Formula	Space group	Method	E$_{f}$ [eV/atom]
TaCo$_{2}$As$_{2}$	P$\bar{3}$m1	HSE06	-0.05
SrNiAuGa	R3m	AM05	-0.41
SrYPt$_{2}$Ga$_{2}$	P$\bar{3}$m1	SOGGA	-0.91
Ti$_{2}$Ru$_{3}$RhAl$_{2}$	I$\bar{4}$m2	r2SCAN+SOC	-0.94